DFT results

Crystal, Case, Functional, Remark, ΔBE(In 3d) relative to the In mean in the defect-free film [eV]
amorphous indium gallium oxide with an atomic In:Ga ratio of 2:1, "In atom (with a share of the trapped electrons; neighbours O at 2.16, 2.17, 2.20 and 2.64 Å; nearest metal In at 2.83 Å; 4.54 Å from the defect) at interstitial H (charge -1; as a hydroxyl; nearest metals Ga at 2.5 Å, In at 2.6 Å, In at 2.7 Å, Ga at 2.8 Å and In at 3.5 Å)", LAK ΔSCF on r²SCAN geometries, "not checked against measurements; a learned potential made the glass; it may ionize in a larger cell; metals trap two of the electrons, and in HSE06 such forms are almost never as stable as charge +1; without the cell's charged background, about 0.2 eV higher per unit of positive charge", -0.58